{"formula": "Br1 O1 Sc1", "sg": "Pmmn, orthorhombic", "xc": "GW (G₀W₀@r²SCAN)", "calculated band gap [eV]": 6.31}
{"formula": "Ca3 O4 Pb1", "sg": "Pm-3m, cubic", "xc": "DFT-HSE06", "E_hull (compound itself excluded from the hull) [meV/atom]": 115}
{"formula": "Pd1 Pt1 Te2", "sg": "P-3m1, trigonal", "xc": "r²SCAN+rVV10", "volume per atom [Å³ per atom]": 21.6}
{"formula": "Ge1 Pd1 S1", "sg": "Pca2_1, orthorhombic", "xc": "HSE06 with spin-orbit coupling", "difference between the direct and fundamental band gaps (HSE06+SOC) [eV]": 0.44, "HSE06 energy gap without minus with spin-orbit interaction [eV]": 0.01}
{"formula": "Li1 Pd2 Tc2", "sg": "R-3m, rhombohedral", "xc": "DFT-r2SCAN", "volume per atom [Å³ per atom]": 14.2}
{"formula": "Ba1 Ca1 O6 Sr4", "sg": "P3m1, trigonal", "xc": "DFT-HSE06", "calculated band gap [eV]": 4.20}
{"formula": "Cd1 K30 O16", "sg": "Fmmm, orthorhombic", "xc": "DFT-r2SCAN", "volume per atom [Å³ per atom]": 21.8}
{"formula": "Ag2 Ba1 S2", "sg": "P-3m1, trigonal", "xc": "DFT-r2SCAN", "high-frequency relative permittivity": 6.42, "lowest optic-mode frequency ω_opt,min [1/cm]": 52, "ω_max(Γ) with LO–TO splitting [1/cm]": 255, "Ag vibrational wavenumber (in phase with its own images) [1/cm]": 67}